Relaxed structures from a DFT study of Al on Ga's site at the Ga core of the 90° Shockley partial in GaAs (F-43m)

They can include metastable forms and reference structures, such as a clean host or a free molecule. Learned potentials proposed many of the starting structures, and made any amorphous part.

The host after the guest has left (288 As and 288 Ga atoms), relaxed in r2SCAN:
576
Lattice="19.6274 -19.6999 0.0151 21.968 19.6999 -0.0305 0 0 16.0337" pbc="T T T"
As 20.42 -16.824 0.021
Ga 22.701 -15.985 0.028
As 15.671 -13.539 0.015
As 22.611 -13.529 0.02
Ga 17.988 -12.715 0.017
Ga 24.887 -12.659 0.018
As 10.969 -10.273 0.024
As 17.961 -10.254 0.01
As 24.87 -10.219 0.012
Ga 13.3 -9.438 0.004
Ga 20.278 -9.433 0.011
Ga 27.168 -9.4 0.002
As 20.315 -6.976 0.006
As 27.197 -6.963 0.01
Ga 29.503 -6.172 0.021
Ga 8.587 -6.129 0.025
Ga 22.632 -6.144 0.006
As 8.496 -3.667 0.033
As 22.745 -3.691 0.005
As 29.55 -3.731 0.019
Ga 3.809 -2.865 0.026
Ga 18.182 -2.874 -0.004
Ga 25.062 -2.85 -0.004
Ga 1.12 0.42 0.038
As 28.126 2.82 -0.002
As 35.438 2.815 0.002
As 7.615 2.893 0.005
As 21.136 2.873 -0.003
As 14.357 3.011 -0.003
Ga 30.539 3.565 0.05
Ga 23.475 3.706 -0.002
Ga 37.741 3.702 -0.009
Ga 16.641 3.765 -0.001
As 30.584 6.071 0.019
As 16.71 6.194 0.004
As 23.579 6.163 0.001
Ga 32.918 6.928 -0.006
Ga 19.007 7.001 -0.002
Ga 25.912 6.976 0.007
As 12.127 9.44 -0.014
As 19.024 9.444 -0.002
As 25.943 9.438 0.002
Ga 14.429 10.227 0.019
Ga 21.323 10.269 -0.006
Ga 28.27 10.251 0.01
As 14.406 12.658 0.049
As 21.283 12.722 -0.012
As 28.242 12.719 -0.002
Ga 16.692 13.477 -0.014
Ga 23.584 13.545 -0.009
As 23.478 15.999 -0.017
Ga 18.859 16.8 -0.016
As 3.461 -0.413 0.102
Ga 7.88 0.413 0.098
Ga 31.863 -3.02 0.173
Ga 13.867 0.632 0.253
As 32.381 -0.631 0.636
Ga 11.635 0.634 1.321
As 34.688 -0.61 1.716
As 12.233 -3.572 1.867
As 28.7 -0.448 1.944
As 10.96 2.952 1.916
As 16.98 -16.819 2.016
Ga 19.277 -15.984 2.027
As 19.162 -13.531 2.021
As 26.034 -13.492 2.004
Ga 14.455 -12.761 2.019
Ga 21.462 -12.706 2.022
As 14.456 -10.275 2.015
As 21.431 -10.252 2.015
As 28.296 -10.231 1.997
Ga 30.608 -9.482 2.004
Ga 9.809 -9.405 2.03
Ga 16.79 -9.448 2.016
Ga 23.73 -9.416 2.017
As 30.603 -7.064 2.009
As 16.834 -6.978 2.014
As 23.761 -6.967 2.012
As 9.824 -6.907 2.021
Ga 19.17 -6.161 2.013
Ga 12.169 -6.064 1.954
Ga 26.067 -6.147 2.009
As 5.026 -3.671 2.036
As 19.295 -3.7 2.013
As 26.155 -3.697 2.004
Ga 35.102 -3.02 1.987
Ga 21.633 -2.859 2.008
Ga 28.467 -2.904 2.016
Ga 14.672 -2.819 1.97
As 15.215 -0.406 2.009
As 21.929 -0.409 1.999
Ga 17.502 0.418 2.008
Ga 24.265 0.437 1.978
Ga 39.316 0.432 1.993
As 4.225 2.878 2.015
As 17.718 2.871 1.997
As 24.615 2.88 2.007
Ga 34.134 3.553 1.996
Ga 20.025 3.705 2.004
Ga 26.997 3.674 2.007
Ga 6.47 3.768 1.977
Ga 13.199 3.849 1.961
As 27.075 6.145 2.012
As 34.086 6.06 1.993
As 20.128 6.159 2.002
As 13.266 6.26 2.001
Ga 29.43 6.928 2.029
Ga 8.683 7.045 1.955
Ga 15.574 7.001 2.004
Ga 22.44 6.991 2.005
As 15.583 9.429 2.015
As 22.472 9.448 2.001
As 29.457 9.422 2.012
Ga 17.875 10.25 2.004
Ga 24.788 10.274 2.004
As 17.839 12.692 1.999
As 24.762 12.734 1.999
Ga 20.124 13.527 1.996
Ga 27.078 13.567 2.005
As 20.021 15.977 1.985
Ga 22.297 16.818 1.99
As 22.003 19.277 2.014
Ga 32.894 -6.291 2.097
Ga 7.34 -2.797 2.078
Ga 4.644 0.433 2.094
As 31.683 2.749 2.104
As 32.855 -3.87 2.2
As 7.025 -0.342 2.239
Ga 30.978 0.366 2.371
As 11.768 -0.355 3.646
Ga 35.702 0.403 3.838
Ga 11.18 -2.754 3.924
As 38.097 -0.429 3.911
Ga 27.637 0.394 3.94
As 14.289 2.889 3.94
Ga 9.828 3.847 3.922
As 9.832 6.267 3.949
As 20.437 -16.822 4.032
Ga 22.721 -15.986 4.037
As 15.667 -13.549 4.019
As 22.61 -13.536 4.027
Ga 17.986 -12.722 4.022
Ga 24.894 -12.704 4.02
As 10.973 -10.271 4.029
As 17.962 -10.262 4.018
As 24.856 -10.261 4.018
Ga 27.149 -9.453 4.006
Ga 13.294 -9.404 4.011
Ga 20.279 -9.439 4.019
As 20.319 -6.981 4.015
As 27.15 -7.026 4.012
As 13.317 -6.909 3.99
Ga 29.463 -6.316 4.013
Ga 15.676 -6.137 4.014
Ga 22.634 -6.146 4.015
Ga 8.672 -6.014 4.031
As 29.446 -3.908 4.004
As 36.241 -3.761 4.01
As 15.779 -3.669 4.009
As 22.75 -3.692 4.012
As 8.703 -3.5 4.038
Ga 3.798 -2.873 4.033
Ga 18.162 -2.869 4.017
Ga 25.069 -2.862 4.007
As 18.544 -0.425 4.034
As 25.321 -0.411 4.002
Ga 1.157 0.426 4.03
Ga 14.061 0.43 3.963
Ga 20.873 0.429 4.03
As 28.133 2.827 4.034
As 35.41 2.847 3.982
As 21.143 2.879 4.012
As 7.563 3.005 4.006
Ga 16.59 3.699 3.987
Ga 23.481 3.715 4.01
Ga 37.743 3.69 3.979
As 16.684 6.145 4.002
As 23.59 6.175 4.01
Ga 32.929 6.93 4.006
Ga 12.125 7.045 3.997
Ga 18.987 6.971 4.004
Ga 25.924 6.995 4.01
As 19.015 9.42 4.004
As 12.125 9.463 4.011
As 25.966 9.465 4.007
Ga 14.44 10.204 4.026
Ga 21.314 10.256 4.006
Ga 28.299 10.298 4.008
As 21.28 12.71 4
As 28.306 12.785 4.002
Ga 16.692 13.492 4.006
Ga 23.58 13.537 4.001
As 23.471 15.991 3.996
Ga 18.857 16.82 3.974
As 3.486 -0.414 4.068
Ga 30.563 3.593 4.107
As 30.586 6.088 4.061
As 14.428 12.624 4.057
Ga 31.667 -3.046 4.2
Ga 8.056 0.619 4.313
As 31.137 -0.642 4.697
Ga 10.328 0.688 5.288
As 28.866 -0.611 5.796
As 34.806 -0.479 5.881
Ga 39.247 0.416 5.939
As 10.918 2.986 5.913
Ga 13.196 3.762 5.908
As 16.954 -16.827 6.02
Ga 19.262 -15.997 6.031
As 19.152 -13.54 6.03
As 26.035 -13.486 6.039
Ga 14.497 -12.715 6.024
Ga 21.455 -12.717 6.031
As 21.423 -10.261 6.026
As 14.477 -10.242 6.012
As 28.3 -10.234 6.011
Ga 30.606 -9.464 6.034
Ga 9.813 -9.406 6.034
Ga 16.807 -9.433 6.021
Ga 23.723 -9.43 6.02
As 16.847 -6.971 6.012
As 23.751 -6.982 6.021
As 30.6 -7.041 6.041
As 9.825 -6.908 6.034
Ga 19.182 -6.158 6.02
Ga 26.058 -6.182 6.02
Ga 12.168 -6.071 6.015
As 5.018 -3.693 6.027
As 19.312 -3.7 6.015
As 26.123 -3.739 6.021
As 12.22 -3.573 6.017
Ga 28.43 -3.014 5.997
Ga 14.64 -2.875 6.043
Ga 21.653 -2.859 6.022
Ga 35.08 -2.94 5.995
Ga 7.328 -2.824 6.028
As 15.058 -0.422 6.014
As 21.969 -0.412 6.033
Ga 17.439 0.428 6.026
Ga 24.296 0.441 6.029
As 4.233 2.887 6.033
As 17.688 2.874 6.006
As 24.611 2.888 6.02
Ga 20.018 3.703 6.014
Ga 26.977 3.696 6.013
Ga 34.226 3.673 6.026
Ga 6.484 3.779 6.029
As 34.147 6.142 6.007
As 13.249 6.195 5.989
As 20.12 6.156 6.013
As 27.071 6.161 6.019
Ga 8.691 7.036 5.97
Ga 15.558 6.968 6
Ga 22.438 6.985 6.014
Ga 29.417 6.97 6.038
As 15.58 9.398 6.022
As 22.47 9.442 6.011
As 29.451 9.451 6.019
Ga 17.872 10.231 6.005
Ga 24.787 10.263 6.011
As 17.844 12.674 6
As 24.759 12.723 6.005
Ga 20.121 13.534 5.999
Ga 27.075 13.549 6.003
As 20.015 15.99 5.985
Ga 22.295 16.829 5.994
As 21.985 19.288 5.982
Ga 32.903 -6.289 6.067
As 32.87 -3.865 6.122
Ga 4.523 0.433 6.103
As 31.9 2.813 6.114
As 6.831 -0.401 6.161
Ga 32.561 0.42 6.351
As 10.469 -0.323 7.71
Ga 35.908 0.363 7.885
Ga 9.827 3.832 7.919
As 20.428 -16.822 8.039
Ga 22.713 -15.985 8.044
As 15.67 -13.541 8.033
As 22.614 -13.53 8.036
Ga 17.987 -12.716 8.037
Ga 24.89 -12.661 8.03
As 10.975 -10.262 8.041
As 17.962 -10.253 8.032
As 24.87 -10.221 8.027
Ga 13.306 -9.432 8.022
Ga 20.281 -9.433 8.032
Ga 27.171 -9.41 8.015
As 13.346 -6.953 8.001
As 20.322 -6.973 8.029
As 27.197 -6.97 8.026
Ga 15.697 -6.165 8.024
Ga 29.505 -6.183 8.043
Ga 8.609 -6.112 8.041
Ga 22.641 -6.143 8.03
As 36.233 -3.786 7.987
As 15.829 -3.7 8.019
As 22.766 -3.685 8.029
As 29.558 -3.736 8.036
As 8.535 -3.639 8.047
Ga 3.819 -2.863 8.041
Ga 18.194 -2.877 8.025
Ga 25.094 -2.854 8.032
Ga 10.858 -2.781 7.962
As 18.529 -0.429 8.026
As 25.499 -0.413 7.965
As 38.225 -0.437 7.974
Ga 1.119 0.421 8.049
Ga 20.869 0.425 8.032
Ga 27.902 0.415 7.965
Ga 14.383 0.658 8.026
As 35.433 2.811 8.01
As 7.616 2.902 8.021
As 21.137 2.874 8.02
As 28.181 2.86 7.992
As 14.273 3.036 7.991
Ga 23.48 3.709 8.026
Ga 37.739 3.696 8.008
Ga 16.629 3.752 8.01
As 30.594 6.109 8.03
As 16.687 6.183 8.017
As 23.581 6.166 8.022
As 9.826 6.25 7.977
Ga 32.934 6.943 8.016
Ga 12.127 7.008 7.996
Ga 18.996 6.991 8.015
Ga 25.918 6.976 8.028
As 12.127 9.432 8.015
As 19.015 9.437 8.017
As 25.95 9.442 8.02
Ga 14.436 10.196 8.024
Ga 21.317 10.267 8.013
Ga 28.277 10.263 8.029
As 14.419 12.618 8.044
As 21.282 12.721 8.006
As 28.258 12.735 8.016
Ga 16.69 13.476 7.996
Ga 23.585 13.547 8.008
As 23.483 16.002 7.999
Ga 18.853 16.802 7.99
As 3.472 -0.41 8.116
Ga 8.017 0.446 8.114
Ga 30.588 3.623 8.073
Ga 31.879 -3.023 8.177
As 32.406 -0.63 8.567
As 34.7 -0.613 9.764
Ga 11.052 0.676 9.809
As 12.217 -3.608 9.91
As 16.971 -16.823 10.034
Ga 19.27 -15.986 10.042
As 19.161 -13.532 10.038
As 26.033 -13.484 10.022
Ga 14.456 -12.761 10.038
Ga 21.463 -12.706 10.039
As 14.459 -10.273 10.033
As 21.436 -10.252 10.033
As 28.294 -10.226 10.018
Ga 30.601 -9.47 10.031
Ga 16.792 -9.445 10.039
Ga 23.736 -9.414 10.035
As 16.838 -6.973 10.042
As 23.774 -6.964 10.032
As 30.596 -7.048 10.044
As 9.817 -6.915 10.043
Ga 19.177 -6.157 10.035
Ga 12.164 -6.098 9.98
Ga 26.08 -6.14 10.032
As 19.308 -3.694 10.039
As 26.187 -3.69 10.036
Ga 35.094 -3.028 10.003
Ga 14.635 -2.877 9.989
Ga 21.655 -2.855 10.035
As 21.991 -0.409 10.025
As 28.785 -0.446 10.043
Ga 17.436 0.427 10.017
Ga 24.375 0.422 10.008
Ga 39.281 0.423 9.997
As 4.234 2.882 10.033
As 17.687 2.874 10.017
As 24.638 2.873 10.018
As 10.884 3.061 9.981
Ga 34.127 3.545 10.015
Ga 20.014 3.705 10.019
Ga 27.021 3.655 10.039
Ga 6.476 3.781 10.008
Ga 13.197 3.803 10.048
As 27.086 6.131 10.024
As 34.093 6.057 10.01
As 13.247 6.226 10.019
As 20.117 6.158 10.02
Ga 15.56 6.984 10.03
Ga 22.435 6.991 10.023
Ga 8.68 7.051 9.981
As 15.571 9.416 10.038
As 22.47 9.449 10.019
As 29.456 9.423 10.031
Ga 17.864 10.246 10.021
Ga 24.788 10.274 10.021
As 17.828 12.691 10.016
As 24.765 12.737 10.015
Ga 20.114 13.527 10.01
Ga 27.083 13.572 10.022
As 20.009 15.977 9.997
Ga 22.286 16.817 10
As 21.975 19.275 10.006
Ga 9.809 -9.413 10.051
Ga 32.906 -6.336 10.078
As 5.037 -3.661 10.052
Ga 28.506 -2.896 10.055
Ga 7.354 -2.785 10.086
As 15.062 -0.422 10.052
Ga 4.671 0.439 10.097
As 31.687 2.771 10.1
Ga 29.436 6.931 10.053
As 32.877 -3.943 10.164
As 7.084 -0.321 10.237
Ga 31.064 0.369 10.32
As 11.736 -0.419 11.851
As 38.112 -0.428 11.948
Ga 35.693 0.364 11.899
As 20.434 -16.82 12.043
As 15.662 -13.56 12.037
As 22.614 -13.53 12.043
Ga 17.981 -12.727 12.04
Ga 24.898 -12.69 12.043
As 10.975 -10.279 12.048
As 17.964 -10.265 12.037
As 24.869 -10.244 12.037
Ga 13.295 -9.412 12.031
Ga 20.282 -9.438 12.037
Ga 27.162 -9.42 12.029
As 20.329 -6.98 12.033
As 27.181 -6.986 12.036
As 13.317 -6.918 12.016
Ga 29.483 -6.204 12.045
Ga 15.669 -6.124 12.037
Ga 22.645 -6.141 12.036
As 36.233 -3.753 12.035
As 22.776 -3.688 12.032
As 15.76 -3.646 12.042
Ga 3.788 -2.872 12.043
Ga 18.147 -2.859 12.028
Ga 25.101 -2.851 12.048
Ga 11.132 -2.84 11.972
As 3.463 -0.414 12.045
As 25.427 -0.411 12.04
Ga 1.135 0.425 12.02
Ga 20.833 0.424 12.021
As 35.389 2.821 12.005
As 14.28 2.9 12.016
As 21.137 2.873 12.018
As 7.544 3.016 12.044
Ga 16.592 3.706 12.03
Ga 23.485 3.701 12.021
Ga 37.718 3.675 11.999
Ga 9.791 3.889 12.046
As 16.675 6.151 12.031
As 23.588 6.164 12.02
As 9.822 6.297 11.99
Ga 32.931 6.92 12.026
Ga 12.127 7.042 12.029
Ga 18.982 6.974 12.025
Ga 25.926 6.982 12.023
As 19.008 9.422 12.021
As 12.126 9.463 12.027
As 25.963 9.454 12.02
Ga 21.309 10.257 12.022
Ga 28.296 10.287 12.028
As 21.273 12.711 12.015
As 28.297 12.775 12.022
Ga 16.683 13.503 12.024
Ga 23.574 13.536 12.015
As 23.462 15.991 12.007
Ga 18.852 16.826 11.993
Ga 22.719 -15.981 12.054
Ga 8.66 -6.033 12.056
As 29.507 -3.781 12.075
As 8.669 -3.518 12.067
Ga 31.776 -2.978 12.137
As 32.284 -0.643 12.09
As 18.456 -0.408 12.06
Ga 14.024 0.462 12.087
As 28.15 2.822 12.063
Ga 30.561 3.584 12.123
As 30.591 6.081 12.077
Ga 14.439 10.215 12.052
As 14.42 12.634 12.076
Ga 27.8 0.358 12.155
Ga 8.06 0.634 12.357
Ga 10.265 0.633 13.47
As 16.949 -16.832 14.037
Ga 19.255 -15.998 14.045
As 19.154 -13.541 14.046
Ga 14.483 -12.731 14.04
Ga 21.457 -12.712 14.048
As 14.472 -10.256 14.031
As 21.431 -10.256 14.043
As 28.3 -10.216 14.034
Ga 16.8 -9.436 14.035
Ga 23.731 -9.415 14.038
Ga 30.605 -9.443 14.045
As 16.843 -6.971 14.026
As 23.77 -6.966 14.04
Ga 19.178 -6.155 14.03
Ga 12.163 -6.081 14.041
Ga 26.076 -6.137 14.04
As 4.995 -3.702 14.041
As 19.303 -3.698 14.02
Ga 21.644 -2.861 14.025
Ga 35.092 -2.908 14.033
As 34.836 -0.46 14.001
As 21.946 -0.413 14.015
Ga 24.281 0.429 14.014
Ga 39.269 0.411 13.959
As 17.69 2.865 14.031
As 24.612 2.878 14.03
As 10.925 2.956 13.964
Ga 34.189 3.628 14.046
Ga 20.014 3.694 14.023
Ga 26.983 3.695 14.039
Ga 13.21 3.757 14.026
As 34.134 6.111 14.029
As 13.249 6.193 14.017
As 20.119 6.151 14.026
As 27.068 6.159 14.036
Ga 15.554 6.979 14.039
Ga 22.436 6.978 14.025
Ga 8.683 7.055 14.013
As 22.466 9.436 14.023
As 29.45 9.437 14.039
Ga 17.869 10.237 14.025
Ga 24.783 10.256 14.024
As 17.838 12.678 14.017
As 24.749 12.716 14.018
Ga 20.117 13.536 14.017
Ga 27.062 13.541 14.021
As 20.011 15.99 14.003
Ga 22.291 16.828 14.011
As 22.002 19.289 14
As 26.03 -13.481 14.061
Ga 9.809 -9.415 14.051
As 30.606 -7.018 14.052
As 9.819 -6.918 14.056
Ga 32.903 -6.248 14.092
As 32.873 -3.829 14.137
As 26.186 -3.697 14.052
As 12.216 -3.587 14.051
Ga 7.292 -2.814 14.057
Ga 14.623 -2.795 14.071
Ga 28.471 -2.794 14.056
As 29.078 -0.452 14.059
As 6.743 -0.4 14.142
Ga 4.463 0.424 14.092
Ga 17.31 0.424 14.08
As 31.856 2.759 14.129
As 4.215 2.886 14.05
Ga 6.466 3.781 14.07
Ga 29.418 6.953 14.057
As 15.574 9.413 14.051
As 14.913 -0.338 14.201
Ga 32.41 0.322 14.287
As 10.165 -0.393 15.726
Ga 27.735 0.36 15.88
Ga 35.977 0.387 15.927
As 13.346 -6.958 16.02
Ga 15.692 -6.152 16.033
As 36.239 -3.79 16.013
As 15.82 -3.691 16.023
Ga 10.801 -2.788 15.954
As 18.524 -0.429 16.015
As 25.369 -0.409 16.02
As 38.273 -0.436 16.015
Ga 20.847 0.425 16.013
Ga 9.848 3.806 15.979
As 9.828 6.235 15.995
Ga 12.124 7.016 16.017
